Calculations on monoclinic Li₂ZnSiO₄ (Pc) with hybrid DFT (HSE06) yield a computed energy band gap of 5.9 eV. Calculations on orthorhombic CaSn₂O₃ (Pnma) with G0W0 with spin-orbit coupling yield a computed energy band gap of 2.7 eV.